First-principles data

Lu2Y2C3 in I213
functional: r2SCAN
shear modulus: 32 GPa
elastic modulus: 86 GPa

Lu3As2Se in Immm
functional: r²SCAN+rVV10
shear modulus: 64 GPa
elastic modulus: 156 GPa

Li2ScAg11B4 in P-3m1
functional: r2SCAN
shear modulus: 38 GPa
elastic modulus: 98 GPa

LiY3MgAs4 in R3m
functional: r²SCAN+rVV10
shear modulus: 52 GPa
elastic modulus: 126 GPa

GaAsO4 in P21/c
functional: r2SCAN
shear modulus: 132 GPa
elastic modulus: 329 GPa

LiBa3Nb2O5(BO3)2F in Imm2
functional: r2SCAN
shear modulus: 25 GPa
elastic modulus: 70 GPa

Be2SnGeP4 in I-42m
functional: r2SCAN
shear modulus: 61 GPa
elastic modulus: 148 GPa

rock-salt LiH
functional: r²SCAN+rVV10
shear modulus: 45 GPa
elastic modulus: 96 GPa
lab value: shear modulus = 35.9 GPa (polycrystal, 298 K, 6Li isotope, ultrasound), Young's modulus = 79.3 GPa (polycrystal, 298 K, 7Li isotope, Voigt average of single-crystal constants, ultrasound)

6H-GaN in P63mc
functional: r2SCAN
shear modulus: 113 GPa
elastic modulus: 285 GPa
lab value: GaN (hexagonal, P63mc): Young's modulus = 305 GPa (Voigt average of measured single-crystal stiffnesses); GaN (wurtzite, P63mc): shear modulus = 121 GPa (single crystal, indentation)

Na2MgSnS4 in P2/m
functional: r²SCAN+rVV10
shear modulus: 36 GPa
elastic modulus: 89 GPa

Ca2AgNi2V2O8(AsO4) in Ibca
functional: r²SCAN+U
shear modulus: 53 GPa
elastic modulus: 138 GPa

Rb2Al4SnTe8 in C2
functional: r2SCAN
shear modulus: 12 GPa
elastic modulus: 29 GPa